First-principles data

At the DFT (PBE) level, a (001)-oriented alpha-cristobalite SiO₂ surface [P4₃2₁2] (slab thickness = 7.1 Å) shows a computed band gap of 3.54 eV. When bulk SiO2 (amorphous, fused silica) is measured, the band gap is 9.0 eV (298 K).
According to r2SCAN+rVV10, LaMnAs [P4/nmm] has a computed band gap of 0.00 eV.
According to DFT (PBE), NaLiTaNbO₆ [R3] has a computed band gap of 3.24 eV.
At the rSCAN level, a (112̄0)-oriented ordered Cd₀.₅Hg₀.₅Te surface [P3m1] (slab thickness = 6.9 Å) shows a computed band gap of 1.69 eV.